Calculated properties

Compound	Space group	Functional	Remark	DOS within ~0.4 eV of E_F [states/eV per atom]
MnFe	Pm-3m	DFT-LDA	doubtful: the average over energy may be far from the value at the Fermi level itself, and can even change the other way	1.413